Computed values

* trigonal MgLaCuP2 [P3m1]: WC effective mass of electrons 0.50 m₀
* monoclinic KLiPdO2 [C2/m]: MACE-MPA-0 (machine-learned potential) (remark: without LO-TO splitting) highest phonon wavenumber at q = 0 (without LO–TO splitting) 523 1/cm
* monoclinic Ba4Zn2AsP3 [Cm]: PBEsol volume 28.0 Å^3/atom
* tetragonal Cd4S2SeTe [I-42m]: LDA volume 26.6 Å^3/atom